Simulation summary

With RPBE on r²SCAN geometries, we obtain for dissolved Ir in VN (P-6m2) (rich limits set by the pure elements or spontaneous vacancies, ignoring other compounds) (remark: the same calculation in r2SCAN missed its lab check; may not be converged with the cell's size; this route is in doubt) an equilibrium activation energy Q for diffusion via N vacancies in the V-rich limit, measured from its lowest-energy site of 5.12 eV and a N-rich equilibrium activation enthalpy of diffusion via V_N, with its most stable site as the zero of energy of 10.96 eV.
Calculations on Pt dissolved in hexagonal TaN (P-6m2) (rich limits set by the pure elements or spontaneous vacancies, ignoring other compounds) with PBEsol on r²SCAN geometries (remark: the same calculation in r2SCAN missed its lab check; this route is in doubt) yield a Q (V_N mechanism, equilibrium, Ta-rich, from the most stable site) of 8.29 eV and a N-rich equilibrium activation enthalpy of diffusion via V_N, with its most stable site as the zero of energy of 16.30 eV.